Within r²SCAN, a Ga atom (bonded to 4 O; 3.34 Å from the defect) at interstitial H (charge -1; as H on metal; nearest metals Zn at 1.6 Å, In at 2.0 Å, Ga at 2.9 Å, Ga at 3.1 Å and In at 3.3 Å) in low-density a-InGaZnO4 (ρ = 5.24 g/cm³) (remark: not checked against measurements; a learned potential made the glass; usually not the lowest form at this charge; without the cell's charged background, about 0.2 eV higher per unit of positive charge; with the core hole its sign may differ) is found to have an initial-state Ga 1s core-level binding energy shift relative to the Ga average in the defect-free film of 0.12 eV and an initial-state contribution to the Ga 1s binding energy shift, referenced to the same atom with no defect present of -0.06 eV.
Within PBEsol on r2SCAN+rVV10 geometries, an unsupported 6-cation-layer (100) slab cleaved from ferroelectric o-HfO2 (Pca21) (P ∥ c, 3 H2O(ads) per face, 25 Å² cell) (remark: not checked against measurements; some molecules are loosely bound and turn easily; sensitive to the arrangement of H) is found to have an absolute difference in E_vac between the top and bottom surfaces of 0.03 eV.
Tricarbonyl(trimethylenemethane)ruthenium adsorbed on a full inhibitor layer of CF3COOH (bound by CF3COOH + NH2* → C2O2F3* + NH3; 3.4 per nm²), less one molecule per cell, on a-Si3N4 with 4.3 NH2/nm² and 4.3 NH/nm² (1.16 nm² surface unit cell) was studied in r2SCAN+rVV10 (remark: one patch of a glass that a learned potential made; the slab has a lower form), where its closest O···Si contact, O of the molecule to Si of the surface equals 3.26 Å, its vertical position of the precursor's Ru atom relative to the topmost non-hydrogen atom of the unperturbed layer, positive above equals -0.4 Å and its net Bader charge on the adsorbed molecule equals 0.01 e.
Within PBEsol + Boltzmann transport with a constant mean free path, orthorhombic NbSrO3 (at the r2SCAN equilibrium geometry, lattice constants ordered a < c < b) (remark: not checked against measurements) is found to have a three-axis-averaged transverse orbital Δρ/ρ(0) at Bℓ = 100 T nm (ℓ the mean free path) of 0.47 %, a three-axis-averaged transverse orbital Δρ/ρ(0) at Bℓ = 1000 T nm (ℓ the mean free path) of 12 %, an ordinary (orbital) longitudinal magnetoresistance averaged over three axes at a field–mean-free-path product of 100 T nm of 0.22 % and an ordinary (orbital) longitudinal magnetoresistance averaged over three axes at a field–mean-free-path product of 1000 T nm of 6.6 %.
Within r²SCAN, CoSi2 [Fm-3m, no. 225] (fluorite-type structure, in uniaxial strain normal to (111), lateral lattice held) is found to have a strain energy at 1.2% tensile strain of 1.7 meV per atom, a strain energy at 3% tensile strain of 10.6 meV per atom, a strain energy at 6% tensile strain of 40.0 meV per atom, a strain energy at 9% tensile strain of 82.4 meV per atom, a strain energy at 10.5% tensile strain of 106.0 meV per atom and a strain energy at 11.2% tensile strain of 118.0 meV per atom.
Within ωB97M-V/SMD//B3LYP-D4, the first intermediate in the aqueous cleavage of the Si-N bond of Si(NH2)F2-NH2 (a cluster model of silicon nitride) by acid hydrolysis with H3O⁺ (3 further explicit waters, etchant at 1 mol/L, associative path; at this point: adduct) is found to have a bond order (Wiberg) of the Si–N linkage to the departing fragment of 0.47, an IAO-derived charge of the silicon center of 1.93 e, an IAO atomic charge on the departing N atom of -0.77 e and a WBI of the newly formed Si–O bond of 0.48.
the surface reaction MoF6(ads) + BH2(ads) → MoF5(ads) + BH2F(ads) on Mo(110) was studied in harmonic transition-state theory on RPBE//rev-vdW-DF2 (remark: the path may rise further; only an estimate, as no saddle converged; further bonds break past the saddle), where its 300 °C reverse rate constant per site at unit coverages, log10(k/s⁻¹) equals 2.2.
ZnMe2 adsorbed on α-cristobalite SiO2(101) with 2.4 OSiMe3 and 2.4 OH per nm² (coverage 0.61 per nm², intact) was studied in r2SCAN+rVV10 (remark: distant slab atoms move, so it may depend on the cell's size; one of several forms of this termination), where its net Bader charge of the adsorbate equals 0.03 e and its change in vacuum level on adsorption equals 0.13 eV.
HMe-amd adsorbed on Si-terminated NiSi2(111) (HMe-amd: N,N'-dimethylacetamidine) was studied in rev-vdW-DF2, where its shortest N-Si distance (adsorbate N, surface Si) equals 1.90 Å, its longest C–N bond in the adsorbed species equals 1.47 Å and its adsorbate C–C bond length equals 1.50 Å.
Within DD-RSH-CAM, lithium on the silicon site in sinoite (Si2ON2) is found to have a nearest-neighbour distance dNN of Li (neighbour: O), charge -2 of 1.73 Å, an off-center distance of the Li dopant, charge state -2 of 0.19 Å, a nearest-neighbour distance dNN of Li (neighbour: O), charge -3 of 1.76 Å and an off-center distance of the Li dopant, charge state -3 of 0.11 Å.
Within RPBE on rescaled r2SCAN geometries, an interstitial hydrogen atom in ScAl3 [Pm-3m, no. 221] (P_H2 = 1 bar, solid solution only, compounds not considered) (remark: not checked against measurements) is found to have a log₁₀ ceq (dissolved H atoms per host atom, T = 100 °C) of -13.8, a log₁₀ ceq (dissolved H atoms per host atom, T = 400 °C) of -8.9 and a log₁₀ ceq (dissolved H atoms per host atom, T = 800 °C) of -6.6.
Within r²SCAN, the Σ41 (540)[001] symmetric tilt grain boundary in rock-salt TiN (remark: not checked against measurements; a lower structure may exist) is found to have a GBE of 1.792 J m-2 and an excess volume per unit area of 0.28 Å.